First-principles data

Calculations on a neutral vacant tellurium site (VTe) (site 2 of 3) in ordered MoS0.5Te1.5 in P3m1, trigonal (vs. pure elements, 24 atoms/cell) with HSE06 (remark: doubtful: it includes the strain energy of another functional's geometry) yield a defect formation enthalpy ΔHf of 2.59 eV.

With HSE06, we obtain for a neutral vacant tantalum site (VTa) in NbTaTi in P3m1, trigonal (vs. pure elements, 27 atoms/cell) (remark: doubtful: it includes the strain energy of another functional's geometry) a defect formation enthalpy ΔHf of 2.48 eV.

With r2SCAN+SOC, we obtain for a neutral native zirconium interstitial (Zr(i)) in In5IrZr in P4/mmm, tetragonal (vs. pure elements, 28 atoms/cell) (remark: doubtful: it includes the strain energy of another functional's geometry) a defect formation enthalpy ΔHf of 1.24 eV.

With PET-OMat-S (machine-learned potential), we obtain for a neutral vacant cobalt site (VCo) (next to 11 Co and 1 Ta) in Co8Ta in I4/mmm, tetragonal (in the tantalum-rich limit, using a cell of 27 atoms) a defect formation enthalpy ΔHf of 1.73 eV.

With r²SCAN, we obtain for a neutral vacant nickel site (VNi) (next to 5 Au, 3 In and 3 Ni) in In3Au3Ni3Pd in P3m1, trigonal (vs. pure elements, 30 atoms/cell) a defect formation enthalpy ΔHf of 0.37 eV.

Calculations on a neutral vacant selenium site (VSe) in C3Se2Cl4 in P2_1/m, monoclinic (vs. pure elements, 36 atoms/cell) with r2SCAN+D3(BJ) yield a defect formation enthalpy ΔHf of 1.97 eV.

With PBEsol, we obtain for a neutral Zn vacancy in Cd3ZnS2Te2 in Pm (32-atom cell, from the pure elements) a defect formation enthalpy ΔHf of 2.61 eV.

With optB86b-vdW, we obtain for a neutral Rh-on-P antisite in BaRh2P2 in I4/mmm (25-atom cell, from the pure elements) (remark: doubtful: it includes the strain energy of another functional's geometry) a defect formation enthalpy ΔHf of 1.45 eV.